DFT results

With PET-MAD-S 1.6 (machine-learned potential), we obtain for HfGe3O8 (No. 65) (-3.6% (001) biaxial strain, out-of-plane dimension fixed) a total energy per atom referenced to zero strain of 45.45 meV/atom and an average in-plane stress (tensile positive) of -22.11 GPa.
With DFT (PBE), we obtain for AgLiTaNbO6 (No. 146) (uniaxial strain ε = -1% along [0001]) a total energy per atom referenced to zero strain of 0.691 meV/atom and a uniaxial stress σ (positive in tension) of -1.622 GPa.